* Ir₃Al₃Si (iridium aluminum silicide) (R3̄m): PET-OMat-S (machine-learned potential) bulk elastic modulus 187 GPa
* CsInAs (C2/m): MACE-MPA-0 (machine-learned potential) bulk elastic modulus 16 GPa
* I2 Sr2 Te1 (R3̄m): HSE06+D3 bulk elastic modulus 13 GPa
* MoCoSi (molybdenum cobalt silicide) (Pnma): DFT-PBEsol bulk elastic modulus 263 GPa